Simulation summary

Sn6SiC (P3m1), (0001) in-plane biaxial strain of +0.75% by PET-OMat-S (machine-learned potential) -> energy relative to the unstrained structure 0.775 meV/atom, mean biaxial stress (tension positive) 0.574 GPa
In3GaTe4I4 (P1) by rVV10 -> crystal density 5.144 g/cm^3, mean NN distance 2.737 Å, a-axis lattice constant 8.106 Å, lattice constant b 8.420 Å, cell parameter along the c axis 8.668 Å, mean In–neighbor distance (4 nearest neighbors) 2.863 Å
Zr2Zn2GaAl intermetallic (P-6m2) by HSE (remark: without LO-TO splitting) -> top zone-centre optical mode 344 cm⁻¹
calcium carbide-II by r²SCAN -> lowest zone-center optical phonon frequency (negative if imaginary) 95.38 cm⁻¹
magnesium yttrium silicide Mg2YSi2 (P4/mmm), biaxially strained by +1.6% in the (001) plane, cell otherwise fixed by mBEEF -> electronic density of states near the Fermi level (within about 0.2 eV) 0.290 states/eV per atom, energy relative to the unstrained structure 5.430 meV/atom, mean biaxial stress (tension positive) 2.768 GPa
lead calcium telluride Pb4CaTe5 (I4/mmm) by GGA-PBEsol -> lowest zone-center optical phonon frequency (negative if imaginary) 20.25 cm⁻¹
yttrium gallium nitride Y3GaN (Pm-3m), uniaxial strain ε = +0.8% along [001] by r2SCAN+SOC -> V/N 21 Å^3/atom
ordered W0.5Mo0.5S2 (R3m) by PBEsol+DMFT -> maximum long-time d-shell magnetic moment in the paramagnetic phase 0.063 Bohr magnetons, max. d-shell μ_inst 1.726 Bohr magnetons